Crystal  Symmetry  Functional  Electron effective mass [mₑ]
NaAlTe2  P-3m1, No. 164  vdW-DF2  0.34